rSCAN run on tetragonal Ga₂SbN in P-4m2 (remark: doubtful: it includes the strain energy of another functional's geometry) finished: energy of mixing ΔE_mix (reference states: GaSb and GaN, both in space group F-43m) = 567.0 meV per atom